Compound, Space group, Case, Theory, Remark, Direct multiphonon capture cross-section at 150 K (hole capture at charge +1) [cm²], Direct multiphonon capture cross-section at 450 K (hole capture at charge +1) [cm²], Direct multiphonon capture coefficient at 300 K (hole capture at charge +1) [cm³/s], Activation energy of the capture cross-section near 300 K (hole capture at charge +1) [eV]
IGZO, "P2/m, #10", "nitrogen dopant on an oxygen site next to a zinc-on-gallium antisite defect, ordered cation arrangement, at the O site with 2 Ga and 2 Zn nearest neighbours, mean distance 1.99 Å, net magnetization 2 μB in charge state +2 and 1 μB in charge state +1, metastable structure in charge state +2", HSE06 + one-dimensional multiphonon theory, "one charge is never the lowest (negative U); other routes probably dominate; such values missed their lab check badly, and real capture can be far faster", 1.7e-20, 3.4e-19, 1.1e-12, 0.06